Simulation summary

MgBeMn4Se6 (space group P3m1) by SCAN+rVV10 => magnetic moment 1.7 μB/atom
tetragonal CoZr4N5 (space group I4/m), ferromagnetic configuration by DFT (LDA) => magnetic moment 0.2 μB/atom
monoclinic Cu2NiO2 (space group C2/c), two-up, two-down spin sequence by LDA+U => magnetic moment 0.0 μB/atom
monoclinic FeHgO (space group C2/m), AFM, alternating (010) planes by r²SCAN-L => magnetic moment 0.0 μB/atom
WVSTe3 (space group P3m1), spins ferromagnetic by MGGAC => magnetic moment 0.2 μB/atom
CaFeIrGe2 (space group I-4m2), +1.5% biaxial strain in the (100) plane, other dimensions held by DFT-PBEsol => magnetic moment 0.2 μB/atom
tetragonal MnCu3Zn4 (space group P4/mmm) by MS1 => magnetic moment 0.3 μB/atom
cubic FeIrCuZn (space group F-43m) by DFT-PBEsol => magnetic moment 0.8 μB/atom